Calculations on BaSrCaMoO6 (F-43m) with r²SCAN yield a volume of 14.5 Å³/atom. With PET-OMAD-S (machine-learned potential), we obtain for Sb4S5Te (No. 12) a lowest optical phonon at the zone centre (negative if imaginary) of -88.90 cm⁻¹. With r²SCAN, we obtain for Ti4Nb3MoN4 (I4mm) a density of 6.861 g/cm³, a mean distance to the nearest neighbour of 2.035 Å, a lattice constant a of 4.416 Å, a lattice constant c of 15.44 Å, a mean distance from Mo to its nearest neighbour of 2.050 Å and a mean distance from Nb to its nearest neighbour of 2.087 Å. With optB86b-vdW, we obtain for PtTe2 (Pnnm) a density of states within about 0.2 eV of the Fermi level of 0.642 states/eV per atom.